DFT results

formula	space group	theory	result
GaRuCa2N	No. 123	DFT (r2SCAN)	unscreened plasma energy of free electrons 4.63 eV; least unscreened plasma energy over polarisations 4.11 eV; lowest plasmon 9.18 eV; plasmonic quality −ε1/ε2 at 633 nm 0.70; sunlight absorbed by an opaque piece 33 %; daylight through a 10 nm film 29 %
Sc4Te4Se	No. 12	r2SCAN+rVV10	absorption of a small sphere in water (400 to 700 nm) 13 μm²/μm³; absorption of a small sphere in water (700 to 1350 nm) 9.5 μm²/μm³